DFT results

compound & system & method & remark & result \\
\hline
gaseous RuCl3(NH2) & name: amidotrichlororuthenium & B2GP-PLYP-D3(BJ)//ωB97X-D3(BJ) & not checked against measurements; a ground state's spin is unsure & adiabatic EA 3.13 eV; vertical detachment energy of the anion 4.09 eV \\
gaseous AlF2(CO) & name: carbonyldifluoroaluminium & ωB97M-V//ωB97X-D3(BJ) & not checked against measurements & AEA (anion consists of loosely bound fragments) 1.88 eV \\
gaseous Zr(NHMe)4 & name: tetrakis(methylamido)zirconium & PBE0-D3(BJ)//ωB97X-D3(BJ) & not checked against measurements; more diffuse functions might bind the anion more; the ion is at best metastable & adiabatic EA -0.48 eV; vertical detachment energy of the anion 0.26 eV \\
gaseous CH2FO & name: fluoromethoxy radical & r2SCAN-D4//ωB97X-D3(BJ) & this method's mean absolute error is over its lab check's limit & adiabatic EA 2.35 eV \\
gaseous HfCp2(OH)2 & name: bis(cyclopentadienyl)dihydroxohafnium & ωB97M-V//ωB97X-D3(BJ) & not checked against measurements; more diffuse functions might bind the anion more; the ion is at best metastable & adiabatic EA -0.52 eV; vertical detachment energy of the anion 0.17 eV \\
gaseous CoBr(CO) & name: bromo(carbonyl)cobalt & ωB97M-V//ωB97X-D3(BJ) & not checked against measurements; unsure, as CCSD(T) disagrees; spin-contaminated & adiabatic EA 1.67 eV \\
gaseous Ni(CO)(CNMe) & name: carbonyl(methyl isocyanide)nickel & r2SCAN-D4//ωB97X-D3(BJ) & not checked against measurements & adiabatic EA 0.66 eV; vertical detachment energy of the anion 1.14 eV \\
gaseous InMe3(NHMe2) & name: (dimethylamine)trimethylindium & B2GP-PLYP-D3(BJ)//ωB97X-D3(BJ) & not checked against measurements; the ion is at best metastable; a dipole-bound anion wouldn't show in this basis & AEA (anion consists of loosely bound fragments) -0.40 eV \\
gaseous Ni(MeCp)2 & name: bis(methylcyclopentadienyl)nickel & r2SCAN-D4//ωB97X-D3(BJ) & not checked against measurements & adiabatic EA 0.43 eV \\
gaseous (CF3)2CFC(O)CF2 & - & ωB97M-V//ωB97X-D3(BJ) & not checked against measurements & adiabatic EA 2.57 eV \\
gaseous TeCl4 & name: tellurium tetrachloride & r2SCAN-D4//ωB97X-D3(BJ) & this method's mean absolute error is over its lab check's limit & adiabatic EA 3.46 eV \\
gaseous CHF3 & name: trifluoromethane & CCSD(T)//ωB97X-D3(BJ) & not checked against measurements; the ion is at best metastable & AEA (anion consists of loosely bound fragments) -0.96 eV; vertical detachment energy (VDE) of the anion as a loosely bound fragment complex 3.36 eV \\
gaseous Si(nPr)Cl2 & name: dichloro(propyl)silicon & CCSD(T)//ωB97X-D3(BJ) & - & adiabatic EA 2.24 eV \\
gaseous IrCp(CO)(CNMe) & name: carbonyl(cyclopentadienyl)(methyl isocyanide)iridium & r2SCAN-D4//ωB97X-D3(BJ) & not checked against measurements; the ion is at best metastable; a dipole-bound anion wouldn't show in this basis & adiabatic EA 0.16 eV \\
gaseous GaMe(AsH3) & name: (arsine)(methyl)gallium & PBE0-D3(BJ)//ωB97X-D3(BJ) & not checked against measurements; more diffuse functions might bind the anion more; the ion is at best metastable & adiabatic EA 0.15 eV; vertical detachment energy of the anion 0.26 eV \\
gaseous SiMe2(nBu) & name: butyldimethylsilicon & PBE0-D3(BJ)//ωB97X-D3(BJ) & this method's mean absolute error is over its lab check's limit & adiabatic EA 0.79 eV \\
gaseous iPrCp & name: isopropylcyclopentadienyl radical & PBE0-D3(BJ)//ωB97X-D3(BJ) & this method's mean absolute error is over its lab check's limit & adiabatic EA 1.65 eV \\
gaseous TiF2(NH2) & name: amidodifluorotitanium & CCSD(T)//ωB97X-D3(BJ) & not checked against measurements; a ground state's spin is unsure & adiabatic EA 0.48 eV; vertical detachment energy of the anion 0.92 eV \\
gaseous SeH(SiH3) & name: hydrido(silyl)selenium & r2SCAN-D4//ωB97X-D3(BJ) & not checked against measurements; the ion is at best metastable & adiabatic EA -0.09 eV; vertical detachment energy of the anion 1.40 eV \\
gaseous CH3SSCH2 & - & ωB97M-V//ωB97X-D3(BJ) & not checked against measurements & adiabatic EA 1.46 eV \\
gaseous CHF2I & name: difluoroiodomethane & PBE0-D3(BJ)//ωB97X-D3(BJ) & not checked against measurements & AEA (anion consists of loosely bound fragments) 1.21 eV; vertical detachment energy (VDE) of the anion as a loosely bound fragment complex 3.34 eV \\
gaseous LaOF & name: fluorooxolanthanum & r2SCAN-D4//ωB97X-D3(BJ) & not checked against measurements; the ion may have a lower form & adiabatic EA 0.77 eV; vertical detachment energy of the anion 0.91 eV \\
gaseous ZrF4(NHMe2) & name: (dimethylamine)tetrafluorozirconium & ωB97M-V//ωB97X-D3(BJ) & not checked against measurements; the ion is at best metastable; a dipole-bound anion wouldn't show in this basis & adiabatic EA -0.13 eV \\
gaseous AlMe2(nPr) & name: dimethyl(propyl)aluminium & PBE0-D3(BJ)//ωB97X-D3(BJ) & not checked against measurements; the ion is at best metastable & adiabatic EA 0.06 eV; vertical detachment energy of the anion 0.76 eV \\